Computed values

NaDyTe2 [R-3m, no. 166] by r2SCAN+rVV10 => first-neighbor distance r(Dy–Te) 3.08 Å, first-neighbor distance r(Na–Te) 3.21 Å
Sr3Cu2In7 [R-3m, no. 166] by DFT (r2SCAN) => first-neighbor distance r(Cu–In) 2.70 Å, nearest-neighbour In–In distance 3.03 Å, first-neighbor distance r(Sr–Cu) 3.57 Å, first-neighbor distance r(Sr–In) 3.62 Å
Pt9Sn2Ge [P4/mmm] by DFT (r2SCAN) => first-neighbor distance r(Pt–Ge) 2.77 Å, nearest-neighbour Pt–Pt distance 2.77 Å, first-neighbor distance r(Pt–Sn) 2.83 Å
Rb4BiPu3Se8 [R-3m] by r2SCAN+rVV10 => first-neighbor distance r(Pu–Se) 2.94 Å, first-neighbor distance r(Bi–Se) 2.97 Å, first-neighbor distance r(Rb–Se) 3.41 Å
Ti4MnN2 [Cmcm, no. 63] by DFT (r2SCAN) => first-neighbor distance r(Ti–N) 2.07 Å, first-neighbor distance r(Ti–Mn) 2.41 Å
W3Te4 [R-3, no. 148] by r2SCAN+rVV10 => nearest-neighbour W–W distance 2.66 Å, first-neighbor distance r(W–Te) 2.75 Å
TlCrMo2O8 [Pnma, no. 62] by r2SCAN+U => first-neighbor distance r(Mo–O) 1.72 Å, first-neighbor distance r(Cr–O) 1.94 Å, first-neighbor distance r(Tl–O) 2.69 Å
Sr2MnPd3As4 [P-4m2] by DFT (r2SCAN) => first-neighbor distance r(Pd–As) 2.53 Å, first-neighbor distance r(Mn–As) 2.61 Å, first-neighbor distance r(Sr–As) 3.35 Å